Computed values

formula; space group; case; theory; remark; result
Sc6Ag5Bi; C2/m, no. 12; point defect Lu_Sc (next to 6 Ag, 2 Bi and 6 Sc), 1-in-12 replacement; HSE; -; density of states within about 0.4 eV of the Fermi level 0.562 states/eV per atom
CmCl3; P63/m; (0001) surface, 10.3 Å film; GGA-PBEsol; -; largest spin moment on one atom 6.715 μB
BaZnO2; P3121, no. 152; -; r²SCAN; -; bulk modulus 93 GPa
stannite-type Cu2CdSiTe4; -; point defect Zr_Cu, 1-in-8 replacement; r²SCAN; -; "lattice constant a 6.189 Å; lattice constant c 12.09 Å; mean distance from the doped site to its 4 nearest neighbours 2.778 Å; change in volume per atom 3.382 %"
A15 Mo3Al; -; point defect Nb_Al, Nb doping level: 12.5%; GGA-PBEsol; -; density of states within about 0.4 eV of the Fermi level 0.496 states/eV per atom
Li2RuBr6; P-31m, no. 162; sheet, 1 layer thick; r2SCAN+D3(BJ); doubtful: the run may have ended in a false, metastable or unconverged electronic or spin state; cleavage energy 0.21 J/m²
(010)-oriented Ca3Ni2Ga4 surface; C2/m, no. 12; 6.4 Å thick film; HSE; -; work function 2.94 eV
VGa3; I4/mmm, no. 139; -; PET-OMat-S (machine-learned potential); without LO-TO splitting; top optical phonon 240 cm⁻¹